Computed values

Calculations on a Ga atom (neighbours O at 1.84, 1.87 and 1.98 Å; nearest metal Ga at 2.86 Å; 1.95 Å from the defect) with the most spin in its sphere at an O vacancy holding one H (charge 0; as H on metal; the missing O was bonded to 2 Ga and 1 Zn; nearest metals Ga at 1.6 Å, Ga at 2.0 Å, Zn at 2.2 Å, Ga at 3.3 Å and Ga at 3.5 Å) in amorphous Ga-Zn oxide (Ga:Zn = 1:1) with r2SCAN (remark: not checked against measurements; a learned potential made the glass; it may ionize in a larger cell; this method's Ga and In couplings were 30 to 70% too small in two measured radicals; the isotropic part lacks core polarization; this form is never the stable one in HSE06) yield an A_iso(⁶⁹Ga) of 3629 MHz, a smallest-magnitude principal value of the ⁶⁹Ga hyperfine tensor of 3559 MHz, an intermediate-magnitude principal value of the ⁶⁹Ga hyperfine tensor of 3561 MHz and a largest-magnitude ⁶⁹Ga A-tensor principal component of 3767 MHz. Calculations on a Ga atom (neighbours O at 1.82, 1.82 and 1.87 Å; nearest metal Ga at 2.77 Å; 1.57 Å from the defect) with the most spin in its sphere at an O vacancy (charge +1; the missing O was bonded to 2 Ga and 1 Zn; nearest metals Ga at 1.6 Å, Ga at 1.8 Å, Zn at 2.0 Å, Zn at 3.1 Å and Ga at 3.7 Å) in InGaZnO4 in a low-density amorphous state at 5.24 g/cm³ with LAK on r2SCAN geometries (remark: not checked against measurements; a learned potential made the glass; the isotropic part lacks core polarization; this form is never the stable one in HSE06) yield an A_iso(⁶⁹Ga) of 867 MHz, a smallest-magnitude principal value of the ⁶⁹Ga hyperfine tensor of 798 MHz, an intermediate-magnitude principal value of the ⁶⁹Ga hyperfine tensor of 803 MHz and a largest-magnitude ⁶⁹Ga A-tensor principal component of 999 MHz.